compound, case, functional, remark, transition level below conduction band (0/-2) [eV], transition level above valence band (0/-2) [eV]
O interstitial in amorphous InGaZnO4, "at a site where it rests at charge 0 as a peroxide ion, with O bonded to Ga at 1.94 Å, Ga at 2.32 Å, and O bonded to Ga at 1.89 Å, Zn at 2.27 Å, Zn at 2.36 Å", DD-PBE0, "a learned potential made the glass; not checked against measurements, and a related check on crystals missed; one site in one model", 1.52, 2.01